{"compound": "reaction RuCp2* + O* → Ru(cyclo[CCHCHCHCH])(Cp)* + OH* on Ru(10-15) precovered with 8.9 O per nm²", "system": "supercell area of 1.69 nm²", "method": "rev-vdW-DF2", "remark": "the layer has a lower arrangement that the search missed; the barrier may be far too high, as the path may not begin at the reactant's lowest pose; the layer rearranges into a higher form than its reference, and a lower one may exist; the search may have missed a lower arrangement of the layer", "C-H distance in the transition state (breaking bond) [Å]": 1.39, "H-O distance in the transition state (forming bond) [Å]": 1.33, "magnitude of the transition state's imaginary frequency (rigid slab) [cm-1]": 1616, "net Bader charge on the adsorbate in the transition state [e]": -0.53, "zero-point correction to the forward barrier [eV]": -0.06}
{"compound": "bond-breaking step CH2CHCHCH2* → CH2CHCCH2* + H* on oxygen-precovered rhodium (211), 5.6 O nm⁻²", "system": "supercell area of 1.07 nm²", "method": "rev-vdW-DF2", "remark": "the layer rearranges into a higher form than its reference, and a lower one may exist; the search may have missed a lower arrangement of the layer", "C-H distance in the transition state (breaking bond) [Å]": 1.57, "magnitude of the transition state's imaginary frequency (rigid slab) [cm-1]": 853, "net Bader charge on the adsorbate in the transition state [e]": -0.19, "zero-point correction to the forward barrier [eV]": -0.22}